First-principles data

Formula & Symmetry & System & Method & Remark & Result \\
\hline
WS$_2$ & No. 194 & ε$_{biax}$ = +2.4% in the (0001) plane & GFN1-xTB (tight binding) & - & lowest zone-centre optic mode frequency (negative when imaginary) 22.29 1/cm \\
ordered Mg$_{0.25}$Hg$_{0.75}$O & No. 6 & - & PBEsol & without LO-TO splitting & maximum zone-center phonon frequency (no LO-TO splitting) 523 1/cm \\